Calculated properties

[DFT (PBEsol)] Zr2Nb2Ge3 (space group C2/m, no. 12), +2.25% biaxial strain in the (001) plane, other dimensions held: density of states within about 0.2 eV of the Fermi energy = 0.459 states/eV per atom, strain energy per atom = 16.77 meV/atom, avg. in-plane stress (+ = tension) = 6.246 GPa
[WC] rhombohedral BFO: net magnetization = 0.0 Bohr magnetons per atom; vs observed: BiFeO3 (perovskite): saturation moment per atom = 0.01 μB (in a saturating field, 5 K, weak ferromagnetism of canted antiferromagnet, epitaxial film, SQUID magnetometry)